r²SCAN run on interstitial O near the Ge(001)/GeO2 interface, 1.2 Å into the Ge from interface 1, bonded to 2 Ge at charge 0, bonded to 2 Ge at charge -2 (remark: one site in one model; one charge is only metastable; its rebonding leaves an atom further out short of a bond; not converged with the cell's size; its depth differs with its charge; the same calculation in HSE06 missed its lab check) finished: transition level above valence band of Ge (0/-1) = 1.18 eV, transition level above valence band of Ge (0/-2) = 0.72 eV, transition level above valence band of Ge (-1/-2) = 0.27 eV
r2SCAN+rVV10 run on 1T-SnS2 monolayer, free-standing, with one top-side S point vacancy and one Cd atom, adsorption site on approach from below finished: Bader charge of Cd = 0.88 e, shortest Cd-S distance = 2.37 Å